Simulation summary

| Formula | Symmetry | System | Theory | Remark | Cell volume per atom [Å³ per atom] |
|---|---|---|---|---|---|
| ordered ZnSe$_{0.5}$Te$_{0.5}$ | P3m1, no. 156 | - | PBE+rVV10L | - | 26.1 |
| Mo4SSe7 | Cm | - | PBE+D3(BJ) | - | 19.4 |
| Cd$_{2}$Zn$_{3}$Se$_{3}$Te$_{2}$ | R3m, no. 160 | - | DFT (PBEsol) | - | 26.9 |
| Ge3Si | P3m1 | -2.4% uniaxial strain along [1-100] | PET-OMAD-S (machine-learned potential) | - | 21.7 |
| Al4HfTiO10 | Amm2 | - | DFT (PBEsol) | - | 10.6 |
| CaTi$_{3}$O$_{6}$ | P4/mmm, no. 123 | - | DFT (PBEsol) | - | 11.1 |
| BiGaN$_{2}$ | P4/mmm, no. 123 | - | WC | - | 13.6 |
| Mn$_{2}$ZnS$_{3}$ | C2/m, no. 12 | Immm order | PET-OMat-S (machine-learned potential) | not the ground state | 17.2 |